1. (11-20) InGaNSb surface (space group R3m), 5.8 Å film: PBEsol (remark: doubtful) density of states within about 0.2 eV of the Fermi level 0.144 states/eV per atom
2. layered LiTiO2 (space group R-3m), (11-20) surface, 5.8 Å film: LDA density of states within about 0.2 eV of the Fermi level 0.351 states/eV per atom